Simulation summary

Q: What does GGA-PBEsol give for BaSrAu4Ag2Zn4 (C2/m) (under 1.5 GPa)?
A: The volume is 20.3 Å³/atom.

Task: estimate the PBEsol+SOC result for LaAu2Zn3 (P6/mmm).
Answer: density of states within about 0.2 eV of the Fermi level 0.565 states/eV per atom

Task: estimate the GGA-PBEsol result for K2Au2Se3S (Amm2).
Answer: bulk modulus 24 GPa

Task: estimate the GGA-PBEsol result for Cd4Zn2Se3STe2 (C2).
Answer: formation energy -0.52 eV/atom

Task: estimate the GGA-PBEsol result for AlB2-type VB2 (P6/mmm) (+3% shear strain between [0001] and [1-100]).
Answer: computed band gap 0.00 eV
Experiment gives unstrained VB2 (P6/mmm) a band gap of 0 eV (a metal, no gap).

Q: What does r²SCAN give for Ga7AlN5As3 (P3m1)?
A: The bulk modulus is 121 GPa.

Q: What does r2SCAN0+SOC give for Ga2AlBN4 (R3m)?
A: The volume is 9.6 Å³/atom.

Q: What does r²SCAN give for Mg3RhCu2 (P4/mmm)?
A: The resistivity at 300 K is 6.7 μΩ cm.

Q: What does PBEsol+D3(BJ) give for ordered Na1.25Li0.75O (P-43m)?
A: The formation energy is -1.52 eV/atom.

Q: What does HSE give for KSr2O6I (R-3) (+0.75% isotropic strain within the (11-20) plane)?
A: The computed smallest direct gap is 5.001 eV.

Task: estimate the GGA-PBEsol result for Rb2AuBr (R-3m).
Answer: static dielectric constant 5.9

Task: estimate the MACE-MPA-0 (machine-learned potential) result for TiCoZn (Cmcm) (in the unit cell of ZrCoZn).
Answer: lowest optical phonon at the zone centre (negative if imaginary) 80.79 cm⁻¹

Task: estimate the HSE result for CuAlSn2O6 (R3) (under 4 GPa) (remark: doubtful).
Answer: computed band gap 1.14 eV

Q: What does WC give for MgPb2SSe2 (P3m1)?
A: The formation energy is -0.87 eV/atom.

Q: What does GGA-PBEsol give for CaMgAl4 (F-43m)?
A: The computed band gap is 0.00 eV.

Q: What does r2SCAN+D3(BJ) give for N2SeS2O2 (C2/c) (under 2 GPa)?
A: The lattice constant a is 15.90 Å, the lattice constant b is 4.306 Å, the lattice constant c is 6.560 Å, the density is 3.041 g/cm³, the mean distance to the nearest neighbour is 1.536 Å and the shortest distance from Se to its first shell of neighbours is 1.809 Å.

Q: What does r²SCAN give for CsYIn2Br6 (R3)?
A: The volume is 41.2 Å³/atom.

Q: What does r²SCAN give for ordered Al1.25Ga0.75O3 (P1)?
A: The volume is 8.7 Å³/atom.

Task: estimate the PET-MAD-S 1.6 (machine-learned potential) result for KGaPH (P3m1).
Answer: shear modulus (Hill average) 28.71 GPa, Young's modulus (Hill average) 69.71 GPa, elastic constant C11 109.0 GPa, elastic constant C12 25.94 GPa, elastic constant C13 20.48 GPa and elastic constant C33 46.12 GPa

Task: estimate the PBE0 result for Li2MgBr4 (Cmmm) (+0.75% shear, axes [100] and [001]).
Answer: lowest optical phonon at the zone centre (negative if imaginary) 61.45 cm⁻¹

Task: estimate the r²SCAN result for Cd4Zn2SeS3Te2 (C2) (-3% isotropic strain within the (001) plane).
Answer: energy relative to the unstrained cell 9.057 meV/atom and mean in-plane stress, positive in tension -1.862 GPa

Q: What does r²SCAN give for Al4NP2As (P-4m2)?
A: The volume is 17.8 Å³/atom.

Q: What does GGA-PBEsol give for sodium arsenide (Na3As) (Pm-3m)?
A: The shear modulus (Hill average) is 5.60 GPa, the Young's modulus (Hill average) is 14.57 GPa, the elastic constant C11 is 35.52 GPa, the elastic constant C12 is 0.56 GPa and the elastic constant C44 is 1.95 GPa.

Task: estimate the HISS result for NbTiGeSi3 (C2) (in the unit cell of HfTiGeSi3).
Answer: density of states within about 0.2 eV of the Fermi level 0.202 states/eV per atom

Q: What does AM05 give for Na2GeBr2Cl2 (Cmmm) (+3% uniaxial deformation along [010])?
A: The lowest optical phonon at the zone centre (negative if imaginary) is 30.09 cm⁻¹.

Task: estimate the r²SCAN result for β-gallium oxide (C2/m) (-1.5% isotropic strain within the (001) plane).
Answer: longest distance from Ga to its first shell of neighbours 2.057 Å and strain normal to the (001) plane 0.942 %

Q: What does GFN1-xTB (tight binding) give for Si5C (P3m1)?
A: The volume is 18.3 Å³/atom.

Task: estimate the r2SCAN+D3(BJ) result for SnPtS2Se2 (P-3m1) (-1% isotropic strain within the (0001) plane).
Answer: energy relative to the unstrained cell 2.312 meV/atom and mean in-plane stress, positive in tension -1.665 GPa

Task: estimate the GGA-PBEsol result for ordered Mg0.25Cd0.75O (P-43m).
Answer: lowest optical phonon at the zone centre (negative if imaginary) 78.75 cm⁻¹, mean lattice thermal conductivity at 300 K 10.20 W/(m K) and mean lattice thermal conductivity at 300 K with a single isotope of each element 10.58 W/(m K)

Task: estimate the PBEsol+SOC result for EuNiZnAl2 (I4mm).
Answer: density of states within about 0.2 eV of the Fermi level 1.361 states/eV per atom, largest spin moment on one atom 6.398 μB and largest orbital moment on one atom, in size 0.536 μB

Task: estimate the LDA result for Ta2RhRu (P4/mmm).
Answer: formation energy -0.35 eV/atom

Q: What does LDA give for NbW3CN3 (P3m1)?
A: The density of states within about 0.2 eV of the Fermi level is 0.374 states/eV per atom.